First-principles data

rev-vdW-DF2 gives the reaction TiCp2(NH)* → TiCp(NH)* + (Cp)* on N/Ti-terminated TiN(100) a length of the breaking Ti-C bond in the transition state of 3.15 angstrom, a modulus of the imaginary harmonic frequency of the transition structure on a rigid slab of 110 1/cm, a net QTAIM charge on the adsorbate in the transition state of -0.59 e and a zero-point energy correction to the forward activation energy of -0.02 eV.

rev-vdW-DF2 gives an ordered monolayer of the alkyne C12H5F17 (Ge-H* + R-C≡CH → Ge-CH=CHR*, R = 1H,1H,2H,2H-perfluorodecyl) on Ge(111), with one H on each top Ge atom (2.41 molecules per nm², 1 per cell) (remark: this kind of calculation missed its lab check; such changes were mostly too negative) a work function shift ΔΦ on coating (vacuum-level step, excluding band bending) of 0.63 eV.

r2SCAN+rVV10 gives a single Mo adatom on two layers of pseudomorphic Pd on Cu(100) (remark: a lower site may have been missed; the adatom is partly embedded, or the surface buckles under it; probably depends on the cell's size; functionals disagree on its spin; the added element's arrangement is assumed) a d(ad–Pd), shortest, most stable site of 2.45 angstrom, a vertical adatom height in the most favourable adsorption site, referenced to the clean surface's outermost atom of 1.57 angstrom, a Bader charge at the most stable site of 0.87 e and a Hirshfeld spin moment (absolute value) of the adsorbed atom at its global-minimum adsorption site of 2.04 μB.

HISS gives V_O + H near the interface of m-HfO2(001) on amorphous SiO2 (within monoclinic HfO2, 0.7 Å away from interface no. 1) (remark: one site in one model; a metastable level in HSE06; the passivant doesn't stay bonded at the defect; a nearby site is lower; a lower state of another sort isn't counted; includes a wider rearrangement of the stack; its depth differs with its charge; the same calculation in HSE06 missed its lab check) a (+3/+2) charge transition level above the VBM of monoclinic HfO2 of 5.73 eV.

HSE06 predicts that interstitial silver in rock-salt lead monoselenide in Fm-3m (remark: a lower state may be missing; this method missed its lab check) has a most positive stable charge of 1 e and a minimum stable charge q_min of 0.00 e.

r2SCAN gives a free-standing 0.45 nm diameter [110] nanowire of Al1 Sc1 in Pm-3m (wire stoichiometry Al2Sc2, 4 atoms in the 1D unit cell) (remark: magnetic here, unlike the bulk, perhaps spuriously) an average bond length change upon relaxation from the ideal cut of -4.2 % and a greatest width of the nanowire between atomic centres of 2.7 angstrom.

LAK ΔSCF on r2SCAN geometries predicts that the metal atom (of those within 4 Å) whose 1s level changes most at interstitial H (charge +1) in low-density amorphous InGaZnO4 (5.53 g/cm³) (remark: not checked against measurements; a learned potential made the glass; without the cell's charged background, about 0.2 eV higher per unit of positive charge; some sites include a lasting rearrangement of the glass) has a Ga 2p BE shift vs. the defect-free film's Ga mean (average of 12 Ga sites) of 0.25 eV, a minimum Ga 2p core-level shift (CLS) across 12 Ga sites, referenced to the mean Ga binding energy in the defect-free film of -0.10 eV, a ΔBE(Ga 2p) relative to the Ga mean in the defect-free film (max of 12 Ga sites) of 0.72 eV, an avg. ΔBE(Ga 2p) (9 sites bonded to 4 O, vs. mean Ga BE of the defect-free film) of 0.30 eV, an avg. ΔBE(Ga 2p) (3 sites bonded to 5 O, vs. mean Ga BE of the defect-free film) of 0.11 eV and an In 3d BE shift vs. the defect-free film's In mean (average of 12 In sites) of 0.25 eV.

r2SCAN+rVV10 predicts that a Cl atom (in Cl3Si; bonded to Si) of reacted SiCl4 (split into Cl3Si (on Hf and O) and Cl (with no bond to the surface)) on hydroxylated m-HfO2(-111) with 2.3 terminal OH, 2.3 bridging OH and 2.3 H2O per nm² (surface coverage 0.76 nm⁻²) (remark: other products may be lower) has a Cl–Si bond length of 2.12 angstrom and a vertical position with respect to the top non-H surface atom prior to adsorption of 2.3 angstrom.